Simulation summary

| compound | space group | case | functional | remark | result |
|---|---|---|---|---|---|
| Rb3NiO2 | No. 136 | +1.5% uniaxial strain along [110] | DFT-r2SCAN | - | net spin moment 0.17 Bohr magnetons per atom |
| Sc4RuCo | No. 123 | - | DFT (LDA) | doubtful: it includes the strain energy of another functional's geometry | heat of formation -0.35 eV/atom |
| Sc3Mn2Ag | P4/mmm | - | DFT-PBEsol | - | second-order elastic constant C13 72.49 GPa; second-order elastic constant C33 101.9 GPa; second-order elastic constant C44 53.10 GPa; maximum local spin moment 1.945 μ_B; Poisson's ratio νH in the Hill approximation 0.312; longitudinal acoustic velocity (polycrystalline average) 4.872 km/s |
| In2AlP3 | C2/m | - | SCAN+rVV10 | - | reflectivity at 589 nm 50.35 %; refractive index n (λ = 589 nm) 3.938; imaginary part of the refractive index at 589 nm 2.710; refractive index n (λ = 193 nm) 1.113; imaginary part of the refractive index at 193 nm 2.457 |